| crystal | system | method | remark | result |
|---|---|---|---|---|
| pristine Ru(0001) | reaction [I]* + Ru(EtCp)2 → EtCp* + [I]Ru(EtCp) (Ru(EtCp)2 = bis(ethylcyclopentadienyl)ruthenium) at a full inhibitor layer of iodoethane (bound by EtI → C2H4* + I* + ½ H2; 2.5 per nm²), 1.57 nm² cell, gas at 10 Pa | transition-state theory on optB88-vdW//r2SCAN+rVV10 | not checked against measurements; from a constrained structure, not a true saddle; with estimated vibrations | base-10 logarithm of the per-site net rate in s⁻¹ at 150 °C, assuming no competing reactions -32.7; base-10 logarithm of the per-site net rate in s⁻¹ at 250 °C, assuming no competing reactions -25.9; base-10 logarithm of the per-site net rate in s⁻¹ at 350 °C, assuming no competing reactions -21.3 |
| amorphous SiO2 with 4.1×10¹⁴ OH/cm² | reaction O-H* + MoO2Cl2 → O-MoO2Cl* + HCl at a full inhibitor layer of butyl(dimethylamino)dimethylsilane (bound by SiMe2(nBu)(NMe2) + H* → SiC6H15* + C2H7N; 2.1 per nm²), less one molecule per cell,, 1.45 nm² cell, gas at 10 Pa | transition-state theory on HSE06-D3(BJ)//r2SCAN+rVV10 | not checked against measurements; one patch of a glass that a learned potential made; the slab has a lower form; with estimated vibrations | base-10 logarithm of the per-site net rate in s⁻¹ at 250 °C, assuming no competing reactions -0.6; base-10 logarithm of the per-site net rate in s⁻¹ at 400 °C, assuming no competing reactions -0.7; base-10 logarithm of the per-site net rate in s⁻¹ at 550 °C, assuming no competing reactions -0.7 |
| pristine W(110) | reaction Hf(NMe2)4 → C8H23HfN4* + H* (by C-H scission; Hf(NMe2)4 = tetrakis(dimethylamido)hafnium) at a full inhibitor layer of benzotriazole (bound by benzotriazole → C6H5N3*; 2.0 per nm²), less one molecule per cell,, 1.48 nm² cell, gas at 10 Pa | transition-state theory on r2SCAN+rVV10 | not checked against measurements; with estimated vibrations | base-10 logarithm of the per-site net rate in s⁻¹ at 150 °C, assuming no competing reactions 4.1; base-10 logarithm of the per-site net rate in s⁻¹ at 250 °C, assuming no competing reactions 4.1; base-10 logarithm of the per-site net rate in s⁻¹ at 350 °C, assuming no competing reactions 4.0 |
| pristine Cu(111) | reaction MoCl5 → MoCl4* + Cl* at a full inhibitor layer of acetic acid (bound by AcOH → C2H3O2* + ½ H2; 6.7 per nm²), less one molecule per cell,, 1.48 nm² cell, gas at 10 Pa | transition-state theory on rev-vdW-DF2//r2SCAN+rVV10 | not checked against measurements; from a constrained structure, not a true saddle; the adsorbed precursor is ionized, so this holds only at about one per cell; the inhibitors move aside, over an unknown barrier; the product can fall back, so it assumes a further step that takes 1 s; the top may be a constrained point on the way into the layer; with estimated vibrations | base-10 logarithm of the per-site net rate in s⁻¹ at 250 °C, assuming no competing reactions 2.0; base-10 logarithm of the per-site net rate in s⁻¹ at 400 °C, assuming no competing reactions -1.5; base-10 logarithm of the per-site net rate in s⁻¹ at 550 °C, assuming no competing reactions -3.6 |
| O-covered TiN(111) (1 ML O in the sites the next N layer would occupy), 1/3 of the O carrying H | reaction O-[C5H13O2Si]* + HfCl4 → O-HfCl3* + [C5H13O2Si]Cl at a full inhibitor layer of trimethoxy(propyl)silane (bound by Si(nPr)(OMe)3 + H* → SiC5H13O2* + CH4O; 1.8 per nm²), 1.62 nm² cell, gas at 10 Pa | transition-state theory on rev-vdW-DF2//r2SCAN+rVV10 | not checked against measurements; from a constrained structure, not a true saddle; the final products' energy is unknown; with estimated vibrations | base-10 logarithm of the per-site net rate in s⁻¹ at 150 °C, assuming no competing reactions -44.5; base-10 logarithm of the per-site net rate in s⁻¹ at 250 °C, assuming no competing reactions -36.3; base-10 logarithm of the per-site net rate in s⁻¹ at 350 °C, assuming no competing reactions -30.8 |
| H/Ge(100)-(2×1) at one H per dimer atom | reaction Ge-H* + SiH3Cl → Ge-Cl* + SiH4, 1.28 nm² cell, gas at 10 Pa | transition-state theory on r2SCAN+rVV10 | this method missed its lab check on sticking probabilities; a lower path may exist | base-10 logarithm of the per-site net rate in s⁻¹ at 150 °C, assuming no competing reactions -14.8; base-10 logarithm of the per-site net rate in s⁻¹ at 250 °C, assuming no competing reactions -11.6; base-10 logarithm of the per-site net rate in s⁻¹ at 350 °C, assuming no competing reactions -9.5; base-10 logarithm of the per-site net rate in s⁻¹ at 450 °C, assuming no competing reactions -7.9 |
| amorphous Al2O3 with 7.2×10¹⁴ OH/cm² | reaction [C2H5O]* + MoOCl4 → Cl* + [C2H5O]MoOCl3 at a full inhibitor layer of ethanol (bound by EtOH + OH* → C2H5O* + H2O; 5.4 per nm²), 1.11 nm² cell, gas at 10 Pa | transition-state theory on optB88-vdW//r2SCAN+rVV10 | not checked against measurements; from a constrained structure, not a true saddle; one patch of a glass that a learned potential made; the slab has a lower form; with estimated vibrations | base-10 logarithm of the per-site net rate in s⁻¹ at 250 °C, assuming no competing reactions 2.4; base-10 logarithm of the per-site net rate in s⁻¹ at 400 °C, assuming no competing reactions 1.9; base-10 logarithm of the per-site net rate in s⁻¹ at 550 °C, assuming no competing reactions 1.6 |
| amorphous Ta2O5 with 4.7×10¹⁴ OH/cm² | reaction MoCl5 → MoCl4* + Cl* at a full inhibitor layer of butylphosphonic acid (bound by BuPO3H2 + OH* → PC4H10O3* + H2O; 4.7 per nm²), 1.27 nm² cell, gas at 10 Pa | transition-state theory on rev-vdW-DF2//r2SCAN+rVV10 | not checked against measurements; from a constrained structure, not a true saddle; one patch of a glass that a learned potential made; the final products' energy is unknown; the slab has a lower form; with estimated vibrations | base-10 logarithm of the per-site net rate in s⁻¹ at 250 °C, assuming no competing reactions -50.0; base-10 logarithm of the per-site net rate in s⁻¹ at 400 °C, assuming no competing reactions -38.8; base-10 logarithm of the per-site net rate in s⁻¹ at 550 °C, assuming no competing reactions -31.7 |
| bare Co(0001) | reaction MoCl5 → MoCl5* (between the inhibitors) at a full inhibitor layer of acetylacetone (enol) (bound by Hacac → C5H7O2* + ½ H2; 2.7 per nm²), 1.47 nm² cell, gas at 10 Pa | transition-state theory on optB88-vdW//r2SCAN+rVV10 | not checked against measurements; each molecule is taken to wait as the bound ion; from a constrained structure, not a true saddle; other bonds change too; the adsorbed precursor is ionized, so this holds only at about one per cell; the inhibitors move aside, over an unknown barrier; the product can fall back, so it assumes a further step that takes 1 s; the top may be a constrained point on the way into the layer; with estimated vibrations | base-10 logarithm of the per-site net rate in s⁻¹ at 250 °C, assuming no competing reactions -8.0; base-10 logarithm of the per-site net rate in s⁻¹ at 400 °C, assuming no competing reactions -4.6; base-10 logarithm of the per-site net rate in s⁻¹ at 550 °C, assuming no competing reactions -5.6 |
| amorphous HfO2 with 6.7×10¹⁴ OH/cm² | reaction O-H* + HfCp2Me2 → O-Hf(C5H5)Me2* + CpH (HfCp2Me2 = bis(cyclopentadienyl)dimethylhafnium) at a full inhibitor layer of acetylacetone (enol) (bound by Hacac + OH* → C5H7O2* + H2O; 3.3 per nm²), less one molecule per cell,, 1.19 nm² cell, gas at 10 Pa | transition-state theory on HSE06-D3(BJ)//r2SCAN+rVV10 | not checked against measurements; from a constrained structure, not a true saddle; one patch of a glass that a learned potential made; the final products' energy is unknown; with estimated vibrations | base-10 logarithm of the per-site net rate in s⁻¹ at 150 °C, assuming no competing reactions -45.4; base-10 logarithm of the per-site net rate in s⁻¹ at 250 °C, assuming no competing reactions -37.2; base-10 logarithm of the per-site net rate in s⁻¹ at 350 °C, assuming no competing reactions -31.7 |
| hydroxylated m-ZrO2(-111) surface (4.5 bridging OH/nm²) | reaction [C4H8O]H* + MoO2Cl2 → [C4H8O]MoOCl2(OH)* at a full inhibitor layer of butanal (bound by butanal + H* → C4H9O*; 3.0 per nm²), less one molecule per cell,, 1.33 nm² cell, gas at 10 Pa | transition-state theory on rev-vdW-DF2//r2SCAN+rVV10 | not checked against measurements; the product can fall back, so it assumes a further step that takes 1 s; with estimated vibrations | base-10 logarithm of the per-site net rate in s⁻¹ at 250 °C, assuming no competing reactions -18.6; base-10 logarithm of the per-site net rate in s⁻¹ at 400 °C, assuming no competing reactions -15.5; base-10 logarithm of the per-site net rate in s⁻¹ at 550 °C, assuming no competing reactions -15.3 |
| amorphous Si3N4 with 4.3 NH2 and 4.3 NH per nm² | reaction N-H* + HfCl4 → N-HfCl3* + HCl at a full inhibitor layer of methanesulfonic acid (bound by MeSO3H + NH2* → CH3SO3* + NH3; 3.4 per nm²), 1.16 nm² cell, gas at 10 Pa | transition-state theory on ωB97M-V//r2SCAN+rVV10 | not checked against measurements; its edge-sharing tetrahedra may be unusually reactive; one patch of a glass that a learned potential made; the slab has a lower form; with estimated vibrations | base-10 logarithm of the per-site net rate in s⁻¹ at 150 °C, assuming no competing reactions -13.0; base-10 logarithm of the per-site net rate in s⁻¹ at 250 °C, assuming no competing reactions -8.0; base-10 logarithm of the per-site net rate in s⁻¹ at 350 °C, assuming no competing reactions -5.2 |
| a-Si2N2O surface with 1.7 NH2 nm⁻², 3.4 OH nm⁻² and 3.4 NH nm⁻² | reaction O-H* + Si3H8 → O-SiH(SiH3)2* + H2, 1.18 nm² cell, gas at 10 Pa | transition-state theory on optB88-vdW//r2SCAN+rVV10 | r2SCAN+rVV10 missed its lab check on sticking probabilities; its edge-sharing tetrahedra may be unusually reactive; one patch of a glass that a learned potential made; the slab has a lower form | base-10 logarithm of the per-site net rate in s⁻¹ at 150 °C, assuming no competing reactions -9.1; base-10 logarithm of the per-site net rate in s⁻¹ at 250 °C, assuming no competing reactions -7.5; base-10 logarithm of the per-site net rate in s⁻¹ at 350 °C, assuming no competing reactions -6.4; base-10 logarithm of the per-site net rate in s⁻¹ at 450 °C, assuming no competing reactions -5.6 |
| pristine Mo(110) | reaction Mo(CO)6 → Mo(CO)5* + CO* at a full inhibitor layer of bis(dimethylamino)dimethylsilane (bound by SiMe2(NMe2)2 → SiC6H17N2* + ½ H2; 2.0 per nm²), 1.54 nm² cell, gas at 10 Pa | transition-state theory on rev-vdW-DF2//r2SCAN+rVV10 | not checked against measurements; from a constrained structure, not a true saddle; the inhibitors move aside, over an unknown barrier; the top may be a constrained point on the way into the layer; with estimated vibrations | base-10 logarithm of the per-site net rate in s⁻¹ at 150 °C, assuming no competing reactions -8.1; base-10 logarithm of the per-site net rate in s⁻¹ at 250 °C, assuming no competing reactions -6.9; base-10 logarithm of the per-site net rate in s⁻¹ at 350 °C, assuming no competing reactions -6.0 |
| Cu2O(100) with 5.6 bridging OH per nm² (a model of copper's native oxide) | reaction [C6H6N]* + Hf(NMe2)4 → NMe2* + [C6H6N]Hf(NMe2)3 (Hf(NMe2)4 = tetrakis(dimethylamido)hafnium) at a full inhibitor layer of aniline (bound by aniline + OH* → C6H6N* + H2O; 4.2 per nm²), 1.43 nm² cell, gas at 10 Pa | transition-state theory on rev-vdW-DF2//r2SCAN+rVV10 | not checked against measurements; a surface atom is drawn up, over an unknown barrier; an inhibitor lifts off the surface, over an unknown barrier; from a constrained structure, not a true saddle; the final products' energy is unknown; with estimated vibrations | base-10 logarithm of the per-site net rate in s⁻¹ at 150 °C, assuming no competing reactions -45.4; base-10 logarithm of the per-site net rate in s⁻¹ at 250 °C, assuming no competing reactions -37.8; base-10 logarithm of the per-site net rate in s⁻¹ at 350 °C, assuming no competing reactions -32.6 |
| Cl/Si(100)-(2×1) at one Cl per dimer atom | reaction SiHCl3 → SiHCl2* + Cl* (opening one of the surface's Si-Si bonds), 1.18 nm² cell, gas at 10 Pa | transition-state theory on rev-vdW-DF2//r2SCAN+rVV10 | this method missed its lab check on sticking probabilities; a higher saddle may lie on the way; an unconfirmed saddle; the product can fall back, so it assumes a further step that takes 1 s; with estimated vibrations | base-10 logarithm of the per-site net rate in s⁻¹ at 150 °C, assuming no competing reactions -35.0; base-10 logarithm of the per-site net rate in s⁻¹ at 250 °C, assuming no competing reactions -30.2; base-10 logarithm of the per-site net rate in s⁻¹ at 350 °C, assuming no competing reactions -27.5; base-10 logarithm of the per-site net rate in s⁻¹ at 450 °C, assuming no competing reactions -25.5 |
| clean (001) surface of C54-TiSi2 | reaction HfCpCl3 → Hf(C5H5)Cl2* + Cl* (HfCpCl3 = trichloro(cyclopentadienyl)hafnium), 1.57 nm² cell, gas at 10 Pa | transition-state theory on optB88-vdW//r2SCAN+rVV10 | r2SCAN+rVV10 missed its lab check on sticking probabilities; an upper limit; includes a rearrangement of the surface; no saddle was found; other bonds change too; the slab has a lower form | base-10 logarithm of the per-site net rate in s⁻¹ at 150 °C, assuming no competing reactions 4.1; base-10 logarithm of the per-site net rate in s⁻¹ at 250 °C, assuming no competing reactions 4.1; base-10 logarithm of the per-site net rate in s⁻¹ at 350 °C, assuming no competing reactions 4.1; base-10 logarithm of the per-site net rate in s⁻¹ at 450 °C, assuming no competing reactions 4.0 |
| amorphous WO3 slab with a surface OH density of 4.1 per nm², modeling the native oxide on tungsten | reaction O-H* + Hf(NMe2)4 → O-Hf(NMe2)3* + HNMe2 (Hf(NMe2)4 = tetrakis(dimethylamido)hafnium) at a full inhibitor layer of bis(dimethylamino)dimethylsilane (bound by SiMe2(NMe2)2 + 2 H* → SiC4H13N* + C2H7N; 2.0 per nm²), less one molecule per cell,, 1.46 nm² cell, gas at 10 Pa | transition-state theory on rev-vdW-DF2//r2SCAN+rVV10 | not checked against measurements; from a constrained structure, not a true saddle; one patch of a glass that a learned potential made; the true top may be higher; with estimated vibrations | base-10 logarithm of the per-site net rate in s⁻¹ at 150 °C, assuming no competing reactions -9.9; base-10 logarithm of the per-site net rate in s⁻¹ at 250 °C, assuming no competing reactions -9.1; base-10 logarithm of the per-site net rate in s⁻¹ at 350 °C, assuming no competing reactions -8.5 |